Calculated properties

[HSE06] ordered Hf0.5Zr0.5O2 (#7), W–La defect pair (WHf–LaZr), polar orthorhombic phase, Hf and Zr in alternate (001) planes, charge 0, spin 1/2, about C1 symmetry, nucleus: Zr with 7 O at 2.03 to 2.26 Å, 3.48 Å from the atom with the most spin (remark: not checked against measurements): ⁹¹Zr quadrupole coupling constant CQ = 15.8 MHz, asymmetry parameter η = 0.71